Simulation summary

- hexafluorobutadiene adsorbed on Si(100)-(2×1), with one Cl on each dimer atom, non-dissociative adsorption, θ = 0.85 nm⁻²: r2SCAN+rVV10 shortest nonbonded C···Cl distance between adsorbate C and surface Cl 3.33 Å